First-principles data

| Crystal | Case | Theory | Remark | Result |
|---|---|---|---|---|
| silicon | Au<sub>Si</sub>–Al<sub>Si</sub> center, net spin 1 μB at charge +1 and 2 μB at charge 0 | DD-r2SCAN | the spin is unsure; such values missed their lab check | vertical emission energy if radiative (electron capture at charge +1) 0.94 eV; vertical photoionization energy (electron release from charge 0) 1.06 eV; vertical emission energy if radiative (hole capture at charge 0) 0.09 eV; vertical photoionization energy (hole release from charge +1) 0.20 eV |
| amorphous Al<sub>2</sub>O<sub>3</sub> surface with an OH density of 7.2 nm⁻² | Mo(CO)6 adsorbed on a full inhibitor layer of trichloro(propyl)silane (bound by Si(nPr)Cl3 + H* → SiC3H7Cl2* + HCl; 2.7 per nm²), less one molecule per cell,, 1.11 nm² cell | transition-state theory on optB88-vdW//r2SCAN+rVV10 | not checked against measurements; one patch of a glass that a learned potential made; the slab has a lower form; with estimated vibrations | Arrhenius activation energy of molecular desorption (250 °C) 0.93 eV; log10 of the rate constant of molecular desorption in s⁻¹ (150 °C) 5.3; log10 of the rate constant of molecular desorption in s⁻¹ (250 °C) 7.5; log10 of the rate constant of molecular desorption in s⁻¹ (350 °C) 8.9 |
| gallium nitride | Va<sub>Ga</sub>–B<sub>Ga</sub> center, net spin 2 μB at charge -1 and 1 μB at charge -2 | r2SCAN | from an extrapolated curve; such barriers missed their lab check, and real ones can be far lower | classical capture barrier from the configuration-coordinate curves (hole capture at charge -2) 1.15 eV |
| interstitial O in amorphous Ga-Zn oxide (Ga:Zn = 1:1) | at a site where it rests at charge 0 as a peroxide ion, with O bonded to Zn at 1.99 Å, Ga at 2.01 Å, and O bonded to Ga at 1.89 Å | HSE06 (relaxed in HSE06) | a learned potential made the glass; not checked against measurements, and a related check on crystals missed; one site in one model; includes a lasting rearrangement of the glass | transition level below conduction band (0/-1) 1.11 eV; transition level below conduction band (-1/-2) 1.62 eV; transition level above valence band (0/-2) 1.59 eV; transition level above valence band (0/-1) 1.84 eV; transition level above valence band (-1/-2) 1.33 eV |
| bare Ru(0001) | reaction Hf(NMe2)4 → C8H23HfN4* + H* (by C-H scission; Hf(NMe2)4 = tetrakis(dimethylamido)hafnium) at a full inhibitor layer of hexamethyldisilazane (bound by SiMe3(NHSiMe3) → Si2C6H18N* + ½ H2; 1.9 per nm²), 1.57 nm² cell, gas at 10 Pa | transition-state theory on r2SCAN+rVV10 | not checked against measurements; assumes that the H is carried off; other bonds change too; with estimated vibrations | log10 of the net rate per site in s⁻¹, ignoring competing reactions (150 °C) -4.0; log10 of the net rate per site in s⁻¹, ignoring competing reactions (250 °C) -4.5; log10 of the net rate per site in s⁻¹, ignoring competing reactions (350 °C) -4.8 |
| Ti(NH<sub>2</sub>)F(ads) → TiF(ads) + NH<sub>2</sub>(ads) on mixed-terminated (N/Ti) TiN(100) | - | rev-vdW-DF2 | this method missed its lab check; the saddle is mainly another motion than the bond's breaking; the top lies below the separated reactants or products | activation barrier from the adsorbed reactant 1.90 eV |
| near-interface C dangling bond with three Si back-bonds at Al<sub>2</sub>O<sub>3</sub>/4H-SiC(0001) | 1.0 Å into the 4H-SiC from interface 2, the C face, (000-1), of 4H-SiC against Al2O3, total charge 0, reaction: among the atoms of C• + H2, a step that breaks C-H and Al-H and forms C-H, Al-H and Al-H | LC-ωPBE + transition-state theory with a kT/h prefactor | one path at one site in one model; a more direct path may be much lower; the dangling bond's spin starts on another atom; an end point may not be fully relaxed; more than one step, with one saddle converged; the same calculation in HSE06 missed its lab check | log10 of the zero-point-corrected reverse rate per second (at 125 °C) 5.3; log10 of the zero-point-corrected reverse rate per second (at 400 °C) 8.6 |
| coincidence interface of tetragonal MoSi2(110) with β-Si3N4(0001) | matched at 3:1 surface cells, rotated by 29.9°, Si3N4 strained by 3.1% and 2.8% | PBEsol | the same calculation in r2SCAN missed its lab check; an idealized interface; a lower structure may exist | work of adhesion 2.46 J/m²; work of separation (each face keeping its interfacial atoms) 2.46 J/m² |
| vapor-phase conversion of Co(CO)<sub>3</sub> into CoH(SiH<sub>3</sub>)(CO)<sub>3</sub> via SiH<sub>4</sub> oxidative addition | - | ωB97X-D3(BJ) | - | Hirshfeld charge on the Co in the first reactant 0.06 e; Si-H distance (reacting bond in the second reactant) 1.48 Å; Si-H Mayer bond order (reacting bond in the second reactant) 0.96; Hirshfeld charge on the Si in the second reactant 0.29 e |
| unstrained Si<sub>0.25</sub>Ge<sub>0.75</sub>(001) with an overlayer of SiO<sub>2</sub> | mean line of the regular Ge atoms inside the Si0.25Ge0.75 in a stack | PBEsol ΔSCF on HSE06 geometries | one small model of the interface; the alloy is an ordered stand-in | difference of the Ge 2p binding energy from that of gaseous GeH4 (the solid's counted from the valence band maximum of Si0.25Ge0.75, and the gas's from the vacuum level) -7.34 eV |
| substitutional F on the O site in amorphous Ga-Zn-O (Ga:Zn = 1:5) | at an O site originally bonded to Zn at 1.89 Å, Zn at 1.94 Å, Zn at 1.96 Å, Zn at 2.19 Å, Fermi level at the conduction band minimum, against ½F2 and ½O2 | HSE06 (relaxed in HSE06) | a learned potential made the glass; not checked against measurements; one site in one model | formation energy (charge +1) -0.75 eV |
| CCHCH<sub>2</sub>CHCCH<sub>2</sub>CH<sub>2</sub>CO(a) → CCHCH<sub>2</sub>CHCCHCH<sub>2</sub>CO(a) + H(a) on the Ir(111) facet | - | harmonic transition-state theory on RPBE//rev-vdW-DF2 | - | log10 of the forward rate constant in s⁻¹ (200 °C) 3.2; log10 of the forward rate constant in s⁻¹ (300 °C) 5.0; log10 of the forward rate constant in s⁻¹ (400 °C) 6.2; log10 of the backward rate constant in s⁻¹ (300 °C, per site at unit coverages) 4.0 |